Calculated properties

RhPt2Bi4, (001) film, about 12 Å thick (on the ordered crystal's own axes), with Sn for the outermost Bi by HISS+SOC => density of states within about 0.2 eV of the Fermi energy 0.393 states/eV per atom
monoclinic Sn3PtS5Se3 in Pm, Cl substitutional on S (site 1 of 5), site fraction 1/10 by rVV10 => substitutional energy -0.58 eV
rhombohedral Sc7Cl12 (scandium chloride) in R-3, Al substitutional on Sc (6-fold site), site fraction 1/14 by r²SCAN => length of lattice vector a 12.97 Å, length of lattice vector c 8.781 Å, average nearest-neighbor distance at the 6-coordinate dopant site 2.333 Å, per-atom volume change ΔV/V0 0.788 %
Hf3Ni4As4 in Fmm2 by PBEsol+U => calculated occupied-unoccupied gap 0.176 eV
cubic TiFeNiAl intermetallic in F-43m, neutral Al monovacancy, 32 atoms per supercell, pure elements as reference by PET-OMat-S (machine-learned potential) => formation enthalpy 3.20 eV
La2ScPd4Sb3 in P-4m2 by r²SCAN => length of lattice vector a 4.479 Å, length of lattice vector c 11.32 Å
monoclinic Ti6CN3 in P21/m, (001) face, 8.3 Å thin film by PET-OMat-S (machine-learned potential) => surface energy σ 2.35 J m-2
Hf4PtSe6Te4 in P3m1 by BEEF-vdW => density of states within about 0.4 eV of the Fermi energy 0.215 states/eV per atom
orthorhombic Ca2Ni2GaC (calcium nickel gallium carbide) in Immm by GGA-PBEsol => elastic-constant Debye temperature TD 377.4 K
monoclinic Hf4NbC2N3 in Cm, H substitutional on C (site 1 of 2), site fraction 1/6 by GGA-PBEsol => density of states within about 0.4 eV of the Fermi energy 0.312 states/eV per atom
triclinic TiAlV2C4 (titanium aluminum vanadium carbide) in P-1, neutral C monovacancy (next to 2 Al, 1 Ti and 3 V), supercell size: 32 atoms by r²SCAN => density of states within about 0.4 eV of the Fermi energy 0.335 states/eV per atom
triclinic MgV4O10 (magnesium vanadium oxide) in P-1, neutral vanadium monovacancy (4-fold site), 30 atoms per supercell, pure elements as reference by HSE06 => formation enthalpy 10.99 eV